{"formula": "the reaction HCOOH* → HCOO* + H* on Ru(0001) precovered with 1.3 hfac per nm²", "case": "1.59 nm² cell, hfac: hexafluoroacetylacetonate", "xc": "optB88-vdW//rev-vdW-DF2", "remark": "the same calculation in rev-vdW-DF2 missed its lab check on clean surfaces' barriers; the clean surface's cell may differ in width", "ΔETS relative to the clean surface (gas-phase reference for both) [eV]": -0.10}
{"formula": "the reaction Co(iPr-amd)2* → Co(CH3CH(CH3)NC(CH2)NCH(CH3)CH3)(iPr-amd)* + H* on Si-terminated CoSi2(111) precovered with 4.0 I per nm²", "case": "1.49 nm² cell, iPr-amd: N,N'-diisopropylacetamidinate", "xc": "rev-vdW-DF2", "remark": "this method missed its lab check on clean surfaces' barriers; it binds differently on the clean surface", "ΔETS relative to the clean surface (gas-phase reference for both) [eV]": 1.92}
{"formula": "surface reaction CH₃OH_ads → CH₂OH_ads + H_ads on Mo(321) with 3.0 × 10¹⁴ cm⁻² of preadsorbed (CH₃)₃CN", "case": "supercell area of 1.67 nm²", "xc": "rev-vdW-DF2", "remark": "this method missed its lab check on clean surfaces' barriers; the layer has a lower arrangement that the search missed; the layer rearranges into a higher form than its reference, and a lower one may exist; the search may have missed a lower arrangement of the layer; the clean surface's cell may differ in width", "ΔETS relative to the clean surface (gas-phase reference for both) [eV]": 0.35}
{"formula": "reaction Rh(Me-amd)(CO)2* → Rh(Me-amd)(CO)* + CO* on Rh(111) precovered with 10.2 Si per nm²", "case": "1.57 nm² cell, Me-amd: N,N'-dimethylacetamidinate", "xc": "RPBE//rev-vdW-DF2", "remark": "the barrier may be too high, as the path starts above the reactants' lowest state; it binds differently on the clean surface", "ΔETS relative to the clean surface (gas-phase reference for both) [eV]": -0.28}
{"formula": "the reaction Al(CH3)2Cl* → Al(CH3)2* + Cl* on Al/Ni-terminated NiAl(110) precovered with 8.5 CO per nm²", "case": "0.94 nm² cell", "xc": "optB88-vdW//rev-vdW-DF2", "remark": "the same calculation in rev-vdW-DF2 missed its lab check on clean surfaces' barriers; the saddle has no imaginary mode on a rigid slab; it binds differently on the clean surface", "ΔETS relative to the clean surface (gas-phase reference for both) [eV]": 0.53}
{"formula": "elementary step Al(C₂H₅)₃* ⟶ Al(C₂H₅)₂* + C₂H₅* on Al₃Ta(110) (Al termination) precovered with 7.2 CH₃/nm²", "case": "supercell area of 1.4 nm²", "xc": "rev-vdW-DF2", "remark": "this method missed its lab check on clean surfaces' barriers; the layer has a lower arrangement that the search missed; only an estimate, as no saddle converged; it binds differently on the clean surface; the clean surface's value is doubtful", "ΔETS relative to the clean surface (gas-phase reference for both) [eV]": 2.38}
{"formula": "dissociation of adsorbed Si₂H₆ into adsorbed SiH₃SiH₂ and H on the Br-covered, Si-terminated NbSi₂(10-12) surface (6.5 Br nm⁻²)", "case": "supercell area of 1.53 nm²", "xc": "optB88-vdW//rev-vdW-DF2", "remark": "the same calculation in rev-vdW-DF2 missed its lab check on clean surfaces' barriers; the saddle has no imaginary mode on a rigid slab; the surface itself rearranges; DFT didn't follow the whole path; it binds differently on the clean surface", "ΔETS relative to the clean surface (gas-phase reference for both) [eV]": 1.17}
{"formula": "the reaction IrF6* + H* → IrF5* + HF* on Ir(211) precovered with 5.5 H per nm²", "case": "1.09 nm² cell", "xc": "r2SCAN+rVV10//rev-vdW-DF2", "remark": "the same calculation in rev-vdW-DF2 missed its lab check on clean surfaces' barriers; only an estimate, as no saddle converged; it binds differently on the clean surface; the clean surface's value is doubtful", "ΔETS relative to the clean surface (gas-phase reference for both) [eV]": 0.97}
{"formula": "surface Al(CH₃)₂Cl splitting into Al(CH₃)Cl and CH₃, all adsorbed, on Al/Ir-terminated IrAl(110) precovered with 2.9 PF₃ per nm²", "case": "supercell area of 1.02 nm²", "xc": "optB88-vdW//rev-vdW-DF2", "remark": "the same calculation in rev-vdW-DF2 missed its lab check on clean surfaces' barriers; the saddle has no imaginary mode on a rigid slab; the clean surface's value is doubtful", "ΔETS relative to the clean surface (gas-phase reference for both) [eV]": 0.35}
{"formula": "bond scission in TaBr₅* yielding TaBr₄* + Br* on Si-terminated TaSi₂(10-12) after adsorption of an additional 11.8 Si atoms nm⁻²", "case": "supercell area of 1.53 nm²", "xc": "RPBE//rev-vdW-DF2", "remark": "the clean surface was searched harder than the layer; the top lies below the separated reactants or products", "ΔETS relative to the clean surface (gas-phase reference for both) [eV]": -0.07}
{"formula": "the reaction Si2Cl6* → 2 SiCl3* on Ni-terminated δ-Ni2Si(100) (axes b < a < c) precovered with 13.4 Si per nm²", "case": "1.05 nm² cell", "xc": "optB88-vdW//rev-vdW-DF2", "remark": "the same calculation in rev-vdW-DF2 missed its lab check on clean surfaces' barriers; a lower path, on which other bonds change too, may exist; only an estimate, as no saddle converged; it binds differently on the clean surface; the clean surface's value is doubtful", "ΔETS relative to the clean surface (gas-phase reference for both) [eV]": 0.81}
{"formula": "dissociation of adsorbed SiCl₂ into adsorbed SiCl and Cl on the N-covered, Si-terminated Mo₃Si(110) surface (14.8 N nm⁻²)", "case": "supercell area of 1.35 nm²", "xc": "rev-vdW-DF2", "remark": "this method missed its lab check on clean surfaces' barriers; the layer has a lower arrangement that the search missed; the surface itself rearranges; may include a further rebuilding of the surface", "ΔETS relative to the clean surface (gas-phase reference for both) [eV]": 0.08}
{"formula": "surface SiH₃CH₃ splitting into CH₃ and SiH₃, all adsorbed, on Co/Si-terminated CoSi(100) precovered with 4.3 PF₃ per nm²", "case": "supercell area of 1.17 nm²", "xc": "rev-vdW-DF2", "remark": "this method missed its lab check on clean surfaces' barriers; the clean surface's value is doubtful", "ΔETS relative to the clean surface (gas-phase reference for both) [eV]": 0.58}
{"formula": "the reaction MoF5* → MoF4* + F* on Si-terminated tetragonal MoSi2(112) precovered with 5.6 I per nm²", "case": "1.24 nm² cell", "xc": "optB88-vdW//rev-vdW-DF2", "remark": "the same calculation in rev-vdW-DF2 missed its lab check on clean surfaces' barriers; the surface itself rearranges; the layer rearranges into a higher form than its reference, and a lower one may exist; the search may have missed a lower arrangement of the layer; it binds differently on the clean surface; further bonds break past the saddle", "ΔETS relative to the clean surface (gas-phase reference for both) [eV]": 2.16}
{"formula": "reaction AlH3(N(CH3)3)* → AlH2(N(CH3)3)* + H* on Al-terminated γ-TiAl(110) precovered with 7.3 Br per nm²", "case": "supercell area of 1.37 nm²", "xc": "r2SCAN+rVV10//rev-vdW-DF2", "remark": "the same calculation in rev-vdW-DF2 missed its lab check on clean surfaces' barriers; the layer has a lower arrangement that the search missed; the surface itself rearranges; counts from the reactant's rearranged layer; the top may be too high, as its layer is in a higher form than the reactant's; may include a further rebuilding of the surface; the slab's lower magnetic state isn't used; it binds differently on the clean surface", "ΔETS relative to the clean surface (gas-phase reference for both) [eV]": 0.00}
{"formula": "reaction Cu(P(CH3)3)(Cp)* → Cu(Cp)* + P(CH3)3* on Al-terminated θ-CuAl2(001) precovered with 6.6 CH3 per nm²", "case": "supercell area of 1.83 nm²", "xc": "RPBE//rev-vdW-DF2", "remark": "the surface itself rearranges; the layer rearranges into a higher form than its reference, and a lower one may exist; it binds differently on the clean surface", "ΔETS relative to the clean surface (gas-phase reference for both) [eV]": 2.84}